- cerium beryllium chromium sulfide Ce3BeCrS7 (P63): r²SCAN+U and PBEsol+U (remark: signs depend on the cell's orientation) piezoelectric polarisation per unit strain, e14 -0.09 C/m2, piezoelectric polarisation per unit strain, e15 0.17 C/m2, piezoelectric polarisation per unit strain, e31 -0.05 C/m2, piezoelectric polarisation per unit strain, e33 -1.21 C/m2
- MoF4 (P1): r²SCAN+U+rVV10 and HSE06 (remark: signs depend on the cell's orientation) piezoelectric polarisation per unit strain, e11 0.03 C/m2, piezoelectric polarisation per unit strain, e12 0.02 C/m2, piezoelectric polarisation per unit strain, e13 -0.03 C/m2, piezoelectric polarisation per unit strain, e14 0.00 C/m2, piezoelectric polarisation per unit strain, e15 -0.05 C/m2, piezoelectric polarisation per unit strain, e16 -0.02 C/m2
- Li8GeO6 (P63cm): r²SCAN (remark: signs depend on the cell's orientation) piezoelectric polarisation per unit strain, e15 -0.04 C/m2, piezoelectric polarisation per unit strain, e31 -0.10 C/m2, piezoelectric polarisation per unit strain, e33 -0.18 C/m2
- potassium selenide KSe3 (C2): r²SCAN+rVV10 and r²SCAN (remark: signs depend on the cell's orientation) piezoelectric polarisation per unit strain, e14 0.11 C/m2, piezoelectric polarisation per unit strain, e16 -0.04 C/m2, piezoelectric polarisation per unit strain, e21 -0.14 C/m2, piezoelectric polarisation per unit strain, e22 0.29 C/m2, piezoelectric polarisation per unit strain, e23 0.36 C/m2, piezoelectric polarisation per unit strain, e25 -0.05 C/m2
- Zr3Ni4Bi2Sb2 (I-42m): r²SCAN (remark: signs depend on the cell's orientation) piezoelectric polarisation per unit strain, e14 -0.09 C/m2, piezoelectric polarisation per unit strain, e36 -0.05 C/m2
- vanadium oxide V2O5 (Cc): r²SCAN (remark: signs depend on the cell's orientation) piezoelectric polarisation per unit strain, e31 -0.20 C/m2, piezoelectric polarisation per unit strain, e32 -0.12 C/m2, piezoelectric polarisation per unit strain, e33 -0.70 C/m2, piezoelectric polarisation per unit strain, e35 -0.22 C/m2
- MgIn2TiO6 (R3): r²SCAN (remark: signs depend on the cell's orientation) piezoelectric polarisation per unit strain, e11 -0.50 C/m2, piezoelectric polarisation per unit strain, e14 0.36 C/m2, piezoelectric polarisation per unit strain, e15 -0.76 C/m2, piezoelectric polarisation per unit strain, e22 -0.22 C/m2, piezoelectric polarisation per unit strain, e31 -0.78 C/m2, piezoelectric polarisation per unit strain, e33 -1.80 C/m2
- SrAg2SiSeS3 (P1): r²SCAN (remark: signs depend on the cell's orientation) piezoelectric polarisation per unit strain, e11 0.05 C/m2, piezoelectric polarisation per unit strain, e12 -0.08 C/m2, piezoelectric polarisation per unit strain, e13 -0.20 C/m2, piezoelectric polarisation per unit strain, e14 -0.03 C/m2, piezoelectric polarisation per unit strain, e15 0.01 C/m2, piezoelectric polarisation per unit strain, e16 -0.02 C/m2